Simulation summary

A neutral nitrogen vacancy (V_N) (site 3 of 7) in AlIn₃Sc₃N₇ (R3m, #160) (42-atom host supercell) was studied in HSE06, where its computed max. energy gap near E_F equals 1.233 eV and its computed E_LUMO − E_HOMO equals 0.000 eV.

Within DD-r2SCANH+SOC, CdCu₂SiSe₂Te₂ (Fmm2, #42) is found to have a computed max. energy gap near E_F of 1.110 eV and a computed E_LUMO − E_HOMO of 1.110 eV.

A neutral aluminum vacancy (V_Al) (4-fold site) in Al₂InB₃N₆ (Cm, #8) (36-atom host supercell) was studied in MGGAC (remark: doubtful: the moment doesn't fit the electron count, so bands are partly filled on this k-mesh), where its computed max. energy gap near E_F equals 1.496 eV and its computed E_LUMO − E_HOMO equals 0.000 eV.

Within PBE0, a neutral iodine vacancy (V_I) in PdK₅O₂I (P4/mmm, #123) (36-atom host supercell) is found to have a computed max. energy gap near E_F of 1.470 eV, a computed E_LUMO − E_HOMO of 1.470 eV, a net spin magnetization integrated over the cell of 1 μ_B and a maximum site-projected spin moment of 0.025 μ_B.

Within HSE06, Sc substituting for Sr (site 1 of 2) in Sr6S5Se (C2/m) (1 in 24) (remark: doubtful: the step to a band edge, which was taken from another method's bands, may not hold here) is found to have a computed max. energy gap near E_F of 3.393 eV.

Within HSE06+SOC, Na2LiScCl6 (R3) is found to have a computed max. energy gap near E_F of 5.660 eV and a computed E_LUMO − E_HOMO of 5.660 eV.

A bromine substitutional on tellurium (Br_Te) (site 2 of 3) in Zn₂SeTe (Cm, #8) (1 of 9 replaced) was studied in HSE06, where its computed max. energy gap near E_F equals 1.771 eV and its computed E_LUMO − E_HOMO equals 0.000 eV. In the lab, undoped ZnSe0.5Te0.5 (alloy, F-43m) shows a band gap of 2.12 eV.

Within DD-r2SCANH, a zinc substitutional on calcium (Zn_Ca) in cubic calcium difluoride (1 of 8 replaced) is found to have a computed max. energy gap near E_F of 12.13 eV and a computed E_LUMO − E_HOMO of 12.13 eV. Measurements on undoped CaF2 (Fm-3m) find a band gap of 11.92 eV.

Within HSE06, SnPb₄Se₂Te₃ (Fmm2, #42) (remark: doubtful) is found to have a computed max. energy gap near E_F of 0.367 eV and a computed E_LUMO − E_HOMO of 0.367 eV.

A copper substitutional on cadmium (Cu_Cd) (site 4 of 4) in HgCd₂S₃ (Cm, #8) (1 of 12 replaced) was studied in OFR2, where its computed max. energy gap near E_F equals 0.423 eV and its computed E_LUMO − E_HOMO equals 0.000 eV.

Within vdW-DF3-opt2, Mg2Cd3STe4 (Cm) is found to have a computed max. energy gap near E_F of 1.070 eV and a computed E_LUMO − E_HOMO of 1.070 eV.

Al₂Sm₂SrO₇ (I4/mmm, #139) was studied in WC, where its computed max. energy gap near E_F equals 1.631 eV and its computed E_LUMO − E_HOMO equals 0.000 eV.